{"compound": "Mo4S8Se2Ti", "space_group": "Cm, no. 8", "system": "2D sheet, number of layers: 2", "method": "r2SCAN+D3(BJ)", "average nearest-neighbor distance ⟨dNN⟩ [Å]": 2.413, "z_max − z_min of the atomic positions [Å]": 9.398, "average spacing between adjacent layers [Å]": 6.129}
{"compound": "tantalum ruthenium silicide TaRu5Si4", "space_group": "P4/mmm, no. 123", "system": "(110) surface, 6.2 Å thin film", "method": "vdW-DF-C09", "remark": "doubtful: it includes the strain energy of another functional's geometry", "surface energy σ [J/m²]": 2.52}
{"compound": "cadmium iodide CdI3", "space_group": "C2, no. 5", "method": "r2SCAN", "cell parameter a [Å]": 13.12, "b [Å]": 6.917, "lattice parameter c [Å]": 9.401}
{"compound": "Ba-Mg-In-Ga compound Ba2Mg4In3Ga", "space_group": "C222, no. 21", "system": "Sn_In defect (5-fold site), 1 out of 9", "method": "PBEsol", "substitution energy [eV]": -0.75}
{"compound": "Sr2AgZn4Ga3", "space_group": "P-4m2", "system": "neutral Ag-on-Ga antisite (5-fold site), 30-atom cell, from the pure elements", "method": "r2SCAN", "remark": "doubtful", "formation enthalpy [eV]": 0.42}
{"compound": "Ag-Pt-Au-Al compound Ag3PtAu4Al8", "space_group": "P1, no. 1", "method": "AM05", "remark": "doubtful", "DOS within ~0.4 eV of EF [states/eV per atom]": 0.224}
{"compound": "Fe-Pt compound FePt5", "space_group": "C2/m, no. 12", "method": "r2SCAN", "cell volume per atom [Å³ per atom]": 14.9}
{"compound": "platinum silver telluride Pt2AgTe3", "space_group": "P-3m1, no. 164", "system": "(0001) surface, 10.3 Å thin film", "method": "MACE-MPA-0 (machine-learned potential)", "surface energy σ [J/m²]": 0.16}
{"compound": "Ca2O5STi2", "space_group": "Fmm2, no. 42", "method": "r2SCAN", "remark": "doubtful: the cell and its end members may not have kept one structure", "mixing energy relative to CaTiO3 and CaTiS3 in the I4/mcm structure [meV per atom]": 7.941}
{"compound": "Mg8PSe7", "space_group": "Cm, no. 8", "system": "well-separated dopants", "method": "SCAN+rVV10", "remark": "doubtful: it includes the strain energy of another functional's geometry", "defect pairing energy (negative when pairing is favourable) [eV]": -0.038}
{"compound": "Hf2Se3TaTe3", "space_group": "Cm, no. 8", "system": "2D sheet, number of layers: 2", "method": "LDA", "E_vac − EF [eV]": 4.97}
{"compound": "Ti8In", "space_group": "I4/mmm", "system": "(100) surface, 17.7 Å film", "method": "MACE-MPA-0 (machine-learned potential)", "surface energy σ [J/m²]": 1.97}